DFT results

crystal & space group & case & theory & remark & substitution energy [eV] \\
\hline
Ag$_{6}$ZnGa & P4/mmm & gallium-site germanium (Ge$_\text{Ga}$), 1 in 4 & HSE06 & - & 0.63 \\
Ag$_{4}$InBi & F-43m & indium-site magnesium (Mg$_\text{In}$), 1 in 4 & r2SCAN & doubtful & -0.29 \\
ordered Cd$_{0.75}$Hg$_{0.25}$Te & I-42m & tellurium-site selenium (Se$_\text{Te}$), 1 in 16 & MACE-MPA-0 (machine-learned potential) & - & -0.16 \\
Ti$_{4}$AuZn & P4/mmm & titanium-site zirconium (Zr$_\text{Ti}$) (next to 8 Ti and 4 Zn), 1 in 16 & HSE06 & - & 0.19 \\
ordered Ta$_{0.5}$Nb$_{0.5}$As$_{0.5}$P$_{0.5}$ & Pc & tantalum-site vanadium (site 1 of 2), 1 in 8 & PBEsol & - & 0.40 \\
Au13Cu2 & P-1 & In substituting for Au (site 6 of 7), 1 in 26 & PBEsol & - & -0.53 \\
T′-lanthanum cuprate & I4/mmm & oxygen-site hydrogen (H$_\text{O}$) (6-fold site), 1 in 20 & r2SCAN & - & 2.36 \\
Na$_{3}$TeF & Pm-3m & tellurium-site iodine (I$_\text{Te}$), 1 in 8 & PBEsol+D3 & doubtful: it includes the strain energy of another functional's geometry & 0.70 \\
infinite-layer CaCuO$_{2}$ & - & oxygen-site nitrogen (N$_\text{O}$), 1 in 16 & BEEF-vdW & doubtful: it includes the strain energy of another functional's geometry & 4.60 \\
Ti$_{3}$IrRh$_{2}$ & P4/mmm & titanium-site vanadium (next to 8 Rh and 4 Ti), 1 in 12 & HSE06 & doubtful: it includes the strain energy of another functional's geometry & 0.07 \\
ZrS$_{3}$ (zirconium trisulfide) & P2$_{1}$/m & zirconium-site cobalt (Co$_\text{Zr}$), 1 in 8 & HSE06 & doubtful: it includes the strain energy of another functional's geometry & 5.85 \\
WGe$_{2}$ (tungsten digermanide) & I4/mmm & germanium-site magnesium (Mg$_\text{Ge}$), 1 in 18 & HSE06 & - & 0.33 \\
MgCd$_{3}$Zn$_{2}$O$_{6}$ & Pm & zinc-site aluminum (Al$_\text{Zn}$) (site 1 of 2), 1 in 4 & PBEsol & - & -3.38 \\
ilmenite-type magnesium metagermanate & R-3 & magnesium-site manganese (Mn$_\text{Mg}$), 1 in 8 & r2SCAN & - & 2.35 \\
Ta$_{5}$Mo$_{3}$ & Pmm2 & molybdenum-site niobium (Nb$_\text{Mo}$) (next to 2 Mo and 6 Ta), 1 in 12 & PBEsol & - & 0.37 \\
Hf4C2SbTe & P-6m2 & Si substituting for C, 1 in 8 & r2SCAN & - & 1.74 \\
Cd$_{5}$HgSe$_{6}$ & P31m & cadmium-site zinc (Zn$_\text{Cd}$) (site 2 of 2), 1 in 15 & MACE-MPA-0 (machine-learned potential) & - & -0.09 \\
Ag4Mn3Te8 & R-3m & Al substituting for Mn, 1 in 6 & LDA & doubtful: it includes the strain energy of another functional's geometry & -0.85 \\
2H-molybdenum ditelluride & - & molybdenum-site titanium (Ti$_\text{Mo}$), 1 in 8 & rVV10 & doubtful: the cell isn't fully relaxed & -0.57 \\
K$_{4}$ZnAsP & R3m & potassium-site barium (Ba$_\text{K}$) (next to 3 As, 6 K and 1 P), 1 in 16 & PBEsol & - & -0.33 \\
Zr$_{5}$ZnSn$_{3}$ & P6$_{3}$/mcm & tin-site gallium (Ga$_\text{Sn}$), 1 in 12 & rMS-RPBEl & doubtful: it includes the strain energy of another functional's geometry & 0.47 \\
chalcopyrite cadmium tin arsenide & - & cadmium-site bismuth (Bi$_\text{Cd}$), 1 in 8 & SCAN+rVV10 & - & 1.85 \\
CaMgGe & P4/nmm & P substituting for Ge, 1 in 8 & r2SCAN & - & -0.41 \\
Nb3GaC2 & P63/mmc & Zn substituting for Ga, 1 in 8 & SevenNet-l3i5 (machine-learned potential) & - & 0.48 \\
romarchite (stannous oxide) & - & oxygen-site carbon (C$_\text{O}$), 1 in 16 & r²SCAN+rVV10 & - & 6.18 \\
Ti5Ni7 & P-3m1 & Pd substituting for Ni (12-fold site), 1 in 21 & HSE06 & doubtful: it includes the strain energy of another functional's geometry & -0.24 \\
luzonite Cu$_{3}$AsS$_{4}$ & - & arsenic-site cadmium (Cd$_\text{As}$), 1 in 4 & PBEsol & - & -0.24 \\
C54 TiSi2 & Fddd & Cd substituting for Ti, 1 in 12 & PET-OMat-S (machine-learned potential) & - & 4.12 \\
Sr$_{3}$In$_{11}$ & C2/m & strontium-site potassium (K$_\text{Sr}$) (12-fold site), 1 in 6 & rMS-RPBEl & doubtful: it includes the strain energy of another functional's geometry & 1.12 \\
4H-zinc(II) sulfide & P6$_{3}$mc & zinc-site hafnium (Hf$_\text{Zn}$) (site 2 of 2), 1 in 16 & MACE-MPA-0 (machine-learned potential) & - & -0.09 \\
TiRhCu$_{4}$ & F-43m & titanium-site scandium (Sc$_\text{Ti}$), 1 in 4 & AM05 & doubtful: it includes the strain energy of another functional's geometry & -0.45 \\
Y$_{2}$Cu$_{2}$Te & P-6m2 & copper-site iron (Fe$_\text{Cu}$) (site 2 of 2), 1 in 12 & GAM & doubtful: it includes the strain energy of another functional's geometry & 1.41 \\